Calculated properties

Formula & Symmetry & Case & Functional & Remark & Ionization energy [eV] \\
\hline
SnZnS2 & R3m & sheet, 1 layer & PBE0@PBE & doubtful & 6.88 \\
HfTiO$_{4}$ (hafnium titanate) & C2, monoclinic & (1 0 0) face, d$_{slab}$ = 7.3 Å & DFT (PBEsol) & - & 7.72 \\
beta-RuP4 & P-1 & (001) surface, 11.7 Å film & r2SCAN meta-GGA & - & 5.13 \\
Pt$_{4}$SeS$_{7}$ & - & isolated sheet & DFT (PBEsol) & doubtful & 6.32 \\
wolframite-type zinc tungstate & - & (0 0 1) face, d$_{slab}$ = 4.9 Å & HSE06@PBE & - & 9.11 \\
HfZrO$_{4}$ (HZO) & P2$_{1}$, monoclinic & (1 0 0) face, d$_{slab}$ = 5.1 Å & WC & - & 7.21 \\
monoclinic silver carbonate & - & (0 0 1) face, d$_{slab}$ = 14.8 Å & r2SCAN meta-GGA & - & 6.47 \\
Sn2S3Se & P21/m & sheet, 2 layers & HSE06@PBE & - & 6.71 \\